Simulation summary

low-density non-crystalline InGaZnO4 (mass density 4.75 g/cm³), O atom (bonded to 1 Ga and 2 Zn; 3.79 Å from the defect) at interstitial H (charge -1; as a hydroxyl; nearest metals Zn at 2.5 Å, In at 2.6 Å, Zn at 2.6 Å, In at 3.0 Å and Zn at 3.0 Å) / HSE06 on r²SCAN geometries (remark: such values missed their lab check; a learned potential made the glass; it may ionize in a larger cell; metals trap two of the electrons, and in HSE06 such forms are almost never as stable as charge +1; the sign means little, as η is near 1) / quadrupole coupling C_Q of ¹⁷O -3.04 MHz